We ran DFT (r2SCAN) on a (102) slab of Ag2 B1 In1 Se4 (I-4, #82) (terminated by Se over Ag2InBSe2) and found that its average surface energy is 0.32 J m⁻², its energy of occupied surface states above the valence band maximum is 0.20 eV and its directionally averaged mean tensile surface stress f is 0.2 N/m.
We ran r²SCAN+rVV10 on a (110) slab of Cl11 Cs1 Hg5 (C2/m, #12) (terminated by Cl (out of HgCl) over Hg and, on the other side, terminated by Cl over Hg (out of HgCl) and Cl) and found that its average surface energy is 0.24 J m⁻² and its directionally averaged mean tensile surface stress f is 0.0 N/m.
When a (100) slab of beta-FeB (terminated by Fe over B) is calculated with DFT (r2SCAN), the average surface energy is 2.96 J m⁻² and the directionally averaged mean tensile surface stress f is 0.6 N/m.
We ran DFT (r2SCAN) on a (001) slab of Ir1 O1 Sc3 (Cmcm, #63) (terminated by ScIr over Sc and, on the other side, terminated by Sc over O) and found that its average surface energy is 1.66 J m⁻² and its directionally averaged mean tensile surface stress f is 1.2 N/m.
When a (11-20) slab of Al3 O14 Si2 Sr3 Ta1 (P321, #150) (terminated by 2 Sr over 2 O and, on the other side, terminated by Al over 2 O) is calculated with DFT (r2SCAN), the average surface energy is 1.58 J m⁻² and the directionally averaged mean tensile surface stress f is -0.3 N/m.
When the (100) surface of Ta2NbMoB4 (Amm2) (ending in TaB over MoB and, on the other side, ending in NbB over TaB) is calculated with DFT (r2SCAN), the average surface energy is 3.48 J m⁻² and the directionally averaged mean tensile surface stress f is 3.7 N/m.
We ran r²SCAN+rVV10 on a (210) slab of Cd8 Se1 Te7 (F-43m, #216) (terminated by Cd (out of 3 Cd) over Cd and, on the other side, terminated by 2 Cd (out of 3 Cd) over Te3Se) and found that its average surface energy is 0.57 J m⁻², its energy of occupied surface states above the valence band maximum is 0.44 eV and its directionally averaged mean tensile surface stress f is 0.2 N/m.
We ran DFT (r2SCAN) on the (10-10) surface of Sc5Ge3 (P63/mcm) (ending in ScGe over Sc and, on the other side, ending in Sc over Sc and Ge) and found that its average surface energy is 1.59 J m⁻² and its directionally averaged mean tensile surface stress f is 0.8 N/m.
When a (001) slab of Ca3 Pt1 Si3 (C2/m, #12) (terminated by Ca over Pt and, on the other side, terminated by CaSi over CaSi, CaSi and CaSi) is calculated with DFT (r2SCAN), the average surface energy is 0.85 J m⁻² and the directionally averaged mean tensile surface stress f is 1.0 N/m.
We ran DFT (r2SCAN) on a (10-14) slab of Mg1 O3 Pd1 (R3c, #161) (terminated by O over Mg and, on the other side, terminated by O over O and Pd) and found that its average surface energy is 1.96 J m⁻² and its directionally averaged mean tensile surface stress f is 0.9 N/m.
We ran DFT (r2SCAN) on a (111) slab of Cs1 H1 O8 P2 Zn2 (Cmce, #64) (terminated by a half-occupied layer of Cs over 2 O) and found that its average surface energy is 0.48 J m⁻², its unoccupied surface-state position below the conduction band edge is 0.11 eV and its directionally averaged mean tensile surface stress f is 0.0 N/m.
We ran DFT (r2SCAN) on the (101) surface of Ba2ScO4 (I4/mmm) (ending in ScO over O and, on the other side, ending in O over Ba) and found that its average surface energy is 0.85 J m⁻² and its directionally averaged mean tensile surface stress f is 0.5 N/m.